Compound & Space group & Case & Method & Remark & E$_{form}$ (E$_F$ at midgap) [eV] \\
\hline
ZnAl2Se4 & I-4 & Li on Zn's site, in the growth that favours it most & r²SCAN with HSE06 band edges & further charges may be stable & -0.01 \\
stannite Ag2CdGeSe4 & I-42m & Cd vacancy, in the growth that favours it most & r²SCAN+rVV10 with HSE06 band edges & further charges may be stable & 1.04 \\
HgMg$_2$Se$_3$ & Cc & antisite magnesium on the mercury sublattice, under the most favorable growth conditions for the defect & r²SCAN+rVV10 with HSE06 band edges & - & -0.05 \\
GaHg$_2$CuS$_4$ & I$\bar{4}$ & sulfur-site vacancy, under the most favorable growth conditions for the defect & r²SCAN with HSE06 band edges & further charges may be stable & 1.29 \\